Computed values

Compound & Space group & System & Method & Remark & Result \\
\hline
BaMnSb2 & I4/mmm & (105) surface, ending in half a plane of Sb over Mn & r2SCAN+rVV10 & - & moment within spheres of topmost atoms (Mn) 4.24 μB \\
sapphire (aluminium oxide) & - & magnesium–zirconium defect pair (MgAl–ZrAl) & DFT (r2SCAN) & - & binding energy (positive if they attract) (Mg_Al(-1) + Zr_Al(+1) → Mg_Al–Zr_Al(0)) 0.57 eV; binding energy (positive if they attract) (Mg_Al(-1) + Zr_Al(0) → Mg_Al–Zr_Al(-1)) 0.14 eV; binding energy (positive if they attract) (Mg_Al(-1) + Zr_Al(-1) → Mg_Al–Zr_Al(-2)) -0.42 eV \\
cubic Y2O3 & Ia-3 & Si on Y's site & PBE0 & some electrons of Si_Y(-2) may be the host's own & transition level above valence band (-1/-2) 5.86 eV \\
Nb$_2$RhAl$_3$(0001) & P6$_3$/mmc & terminated by half a layer of Al, with Nb beneath & DFT (r2SCAN) & - & work function 4.4 eV \\